Calculated properties

At the HSE06 level, the (110) surface of Ba4HfTi3O12 (I4mm) (ending in half a plane of O over Ba2Ti2O2, from the bulk band edges) shows an electron affinity of 3.09 eV. At the r²SCAN level, a (201̄)-oriented theta-aluminium oxide surface (Al-terminated, with O beneath, from the bulk band edges) shows an electron affinity of 2.74 eV. When Al2O3 (phase not stated) is measured, the electron affinity is 1.92 eV. At the r²SCAN level, a (101̄1)-oriented trigonal Zn₄Ta₂O₉ surface (P3̄c1) (terminated by O (out of 3 O), with Zn (out of Zn₂Ta), O, 2 O, ZnTa (out of Zn₂Ta), 2 O (out of 3 O) and Zn₂Ta beneath, from the bulk band edges) shows an electron affinity of 3.50 eV. At the HSE06 level, a (110)-oriented monoclinic SbS₂ surface (C2/m) (Sb-terminated, with SbS beneath, from the bulk band edges) shows an electron affinity of 3.46 eV.